Calculated properties

clean Ru(0001), Hf atom (bonded to 3 N and 5 C) of intact adsorbed HfCp(NMe2)3, coverage 0.99 per nm²
functional: r2SCAN+rVV10
Hf–N bond length: 2.17 Å
smallest bonded Hf–C distance: 2.63 Å
longest Hf–C bond: 2.66 Å
height above the topmost non-hydrogen atom of the adsorbate-free surface: 2.7 Å

α-cristobalite SiO2(101) with 4.9 single silanols per nm², Hf atom (in CH4Cl2HfN; bonded to N and 2 Cl, and to 2 O of the surface) of the adsorbed product of the step O-HfCl3* + MeNH2 → O-HfCl2(NHMe)* + HCl (earlier: HfCl4 binds at O-H and loses Cl as HCl), coverage 0.61 per nm²
functional: r2SCAN+rVV10
remark: the product may have lower forms
Hf–N bond length: 2.05 Å
smallest bonded Hf–Cl distance: 2.34 Å
longest Hf–Cl bond: 2.40 Å
d_min(Hf_ads–O_surf): 1.94 Å
d_max(Hf–O_surf): 2.36 Å
height above the topmost non-hydrogen atom of the adsorbate-free surface: 1.3 Å